Calculated properties

r2SCAN+rVV10 run on TlTe [I4/mcm] finished: volumetric mass density = 8.38 g cm⁻³, E_hull (compound itself excluded from the hull) = 14 meV atom⁻¹, cohesive energy = 2.69 eV/atom, total density of states (TDOS) at EF = 0.05 per eV per atom; vs expt.: TlTe (tetragonal, I4/mcm): density 8.42 g/cm³
r2SCAN+rVV10 run on K2CoIO6 [I4/mmm] finished: volumetric mass density = 4.93 g cm⁻³, E_hull (compound itself excluded from the hull) = 128 meV atom⁻¹, cohesive energy = 3.65 eV/atom
r²SCAN run on Cs4PdPb4 [#86] finished: volumetric mass density = 5.92 g cm⁻³, E_hull (compound itself excluded from the hull) = 32 meV atom⁻¹, cohesive energy = 2.36 eV/atom
r2SCAN+D4 run on (C2H3N)2(Br2) [#12] finished: volumetric mass density = 2.08 g cm⁻³, E_hull (compound itself excluded from the hull) = 381 meV atom⁻¹
HSE06 run on CsBaBiPoO6 [#216] finished: volumetric mass density = 8.01 g cm⁻³
r²SCAN run on LiAlSi4O10 [#3] finished: volumetric mass density = 2.38 g cm⁻³, E_hull (compound itself excluded from the hull) = 8 meV atom⁻¹, cohesive energy = 6.29 eV/atom; vs expt.: LiAlSi4O10 (petalite, P2/c): density 2.4 g/cm³
r²SCAN run on CaCuP [#194] finished: volumetric mass density = 4.07 g cm⁻³, E_hull (compound itself excluded from the hull) = -131 meV atom⁻¹, cohesive energy = 4.12 eV/atom
rev-vdW-DF2 run on LiErS2 [#194] finished: volumetric mass density = 4.85 g cm⁻³, E_hull (compound itself excluded from the hull) = 55 meV atom⁻¹
r²SCAN run on RbFeIBr2 [#8] finished: volumetric mass density = 3.40 g cm⁻³, E_hull (compound itself excluded from the hull) = 77 meV atom⁻¹, cohesive energy = 2.94 eV/atom
r²SCAN run on CaGeF6 [#225] finished: volumetric mass density = 2.85 g cm⁻³, E_hull (compound itself excluded from the hull) = 7 meV atom⁻¹, cohesive energy = 4.70 eV/atom
r2SCAN+rVV10 run on Tl2PbSnS4 [#9] finished: volumetric mass density = 6.64 g cm⁻³, E_hull (compound itself excluded from the hull) = 22 meV atom⁻¹, cohesive energy = 3.48 eV/atom
r²SCAN run on Eu2Lu4Zn3Al3 [#139] finished: volumetric mass density = 7.74 g cm⁻³, E_hull (compound itself excluded from the hull) = 34 meV atom⁻¹, cohesive energy = 3.42 eV/atom, total density of states (TDOS) at EF = 0.68 per eV per atom
r²SCAN run on Y3Pb [#221] finished: volumetric mass density = 6.67 g cm⁻³, E_hull (compound itself excluded from the hull) = 119 meV atom⁻¹, cohesive energy = 4.17 eV/atom, total density of states (TDOS) at EF = 0.58 per eV per atom
r²SCAN run on LiZnVO4 [#63] finished: volumetric mass density = 3.96 g cm⁻³, E_hull (compound itself excluded from the hull) = 87 meV atom⁻¹, cohesive energy = 4.96 eV/atom; vs expt.: LiZnVO4 (spinel, Fd-3m): density 4.34 g/cm³ (high-pressure spinel form, X-ray density)
r²SCAN run on CeMgAl4C4 [P-3m1] finished: volumetric mass density = 4.33 g cm⁻³, E_hull (compound itself excluded from the hull) = 7 meV atom⁻¹, cohesive energy = 5.34 eV/atom, total density of states (TDOS) at EF = 0.20 per eV per atom
PBE run on RhAl3 [Pm-3m] finished: volumetric mass density = 5.25 g cm⁻³, E_hull (compound itself excluded from the hull) = 169 meV atom⁻¹, cohesive energy = 4.49 eV/atom, total density of states (TDOS) at EF = 0.33 per eV per atom
PBE run on MgZrSb [P4/nmm] finished: volumetric mass density = 5.59 g cm⁻³, E_hull (compound itself excluded from the hull) = -63 meV atom⁻¹, cohesive energy = 4.01 eV/atom, total density of states (TDOS) at EF = 0.25 per eV per atom
r²SCAN run on zircon-type ScAsO4 finished: volumetric mass density = 4.41 g cm⁻³, cohesive energy = 5.51 eV/atom
r²SCAN run on ReNi [#51] finished: volumetric mass density = 16.27 g cm⁻³, E_hull (compound itself excluded from the hull) = 64 meV atom⁻¹, cohesive energy = 6.11 eV/atom, total density of states (TDOS) at EF = 0.73 per eV per atom
r²SCAN run on Cr3CN [Cmcm] finished: volumetric mass density = 6.60 g cm⁻³, E_hull (compound itself excluded from the hull) = 132 meV atom⁻¹, cohesive energy = 4.79 eV/atom, total density of states (TDOS) at EF = 0.59 per eV per atom
PBE run on W5P4 [#87] finished: volumetric mass density = 12.12 g cm⁻³, E_hull (compound itself excluded from the hull) = 21 meV atom⁻¹, cohesive energy = 6.56 eV/atom, total density of states (TDOS) at EF = 0.34 per eV per atom
PBE run on NiAlB [#62] finished: volumetric mass density = 5.32 g cm⁻³, E_hull (compound itself excluded from the hull) = 177 meV atom⁻¹, cohesive energy = 5.07 eV/atom, total density of states (TDOS) at EF = 0.40 per eV per atom
r²SCAN run on ScBe3As3 [#194] finished: volumetric mass density = 4.24 g cm⁻³, E_hull (compound itself excluded from the hull) = 48 meV atom⁻¹, cohesive energy = 3.99 eV/atom, total density of states (TDOS) at EF = 0.05 per eV per atom
r²SCAN run on Cs4AuTlSn3 [#9] finished: volumetric mass density = 5.44 g cm⁻³, E_hull (compound itself excluded from the hull) = -10 meV atom⁻¹, cohesive energy = 2.39 eV/atom